DFT results

Crystal, System, Theory, Remark, Result
reaction HCOOH* → HCO* + OH* on Ir(211) precovered with 1.6 acac per nm², "1.82 nm² cell, acac: acetylacetonate", r²SCAN+rVV10//rev-vdW-DF2, "the same calculation in rev-vdW-DF2 missed its lab check on clean surfaces' barriers; the layer has a lower arrangement that the search missed; counts from the reactant's rearranged layer; the top may be too high, as its layer is in a higher form than the reactant's; the search may have missed a lower arrangement of the layer", reverse activation barrier from the separately adsorbed products 1.67 eV
reaction H2O2* → 2 OH* on Rh(111) precovered with 1.3 hfac per nm², "1.57 nm² cell, hfac: hexafluoroacetylacetonate", rev-vdW-DF2, this method missed its lab check on clean surfaces' barriers; the saddle is mainly another motion than the bond's breaking, reverse activation barrier from the separately adsorbed products 2.80 eV
"WCl* → W* + Cl* on tetragonal WSi2(112), Si termination plus 12.1 Si/nm² preadsorbed", 1.24 nm² of surface per periodic cell, optB88-vdW//rev-vdW-DF2, "the same calculation in rev-vdW-DF2 missed its lab check on clean surfaces' barriers; the surface itself rearranges; the layer rearranges into a higher form than its reference, and a lower one may exist", reverse activation barrier from the separately adsorbed products 0.82 eV
splitting of surface-bound SiH2Cl2 into adsorbed SiHCl2 and one hydrogen adatom on the silicon-terminated (110) face of Mo3Si precovered with 7.4 bromine atoms per square nanometer, 1.35 nm² of surface per periodic cell, RPBE//rev-vdW-DF2, "an adsorbed state may be short-lived; the saddle has no imaginary mode on a rigid slab; the layer rearranges into a higher form than its reference, and a lower one may exist", reverse activation barrier from the separately adsorbed products 0.23 eV
dissociation of adsorbed Si2H6 into 2 adsorbed SiH3 on Ru(10-15) at an O precoverage of 8.9 nm⁻², 1.35 nm² of surface per periodic cell, r²SCAN+rVV10//rev-vdW-DF2, "the same calculation in rev-vdW-DF2 missed its lab check on clean surfaces' barriers; the layer rearranges into a higher form than its reference, and a lower one may exist; the search may have missed a lower arrangement of the layer", reverse activation barrier from the separately adsorbed products 3.68 eV; apparent activation energy relative to the gas-phase reactant -0.89 eV
reaction SiH3CH3* → CH3* + SiH3* on Si-terminated PtSi(011) (axes b < a < c) precovered with 15.8 Si per nm², 1.58 nm² of surface per periodic cell, rev-vdW-DF2, this method missed its lab check on clean surfaces' barriers; the surface itself rearranges; the layer rearranges into a lower form than its reference; the search may have missed a lower arrangement of the layer, reverse activation barrier from the separately adsorbed products 3.09 eV
"loss of one H atom from adsorbed CH3CH2OH to the Mo(110) surface, leaving CH2CH2OH* and H*, at an iodine precoverage of 5.3 atoms per nm²", 1.12 nm² of surface per periodic cell, rev-vdW-DF2, "this method missed its lab check on clean surfaces' barriers; the barrier may be too high, as the path starts above the reactants' lowest state", "reverse activation barrier from the separately adsorbed products 1.02 eV; apparent activation energy relative to the gas-phase reactant 0.37 eV; change in transition-state energy from the clean surface, with both energies relative to the gas 0.66 eV"